ωB97X-D3(BJ) run on the product complex of the gas-phase ligand exchange SiF2(CH2CH3)2 + Zn(C2H5)2 → SiF(CH2CH3)3 + Zn(C2H5)F, singlet finished: zinc–fluorine distance for the bond that the reaction forms = 1.79 Å, bond order (Mayer) of the Zn–F bond formed on going from reactants to products = 0.71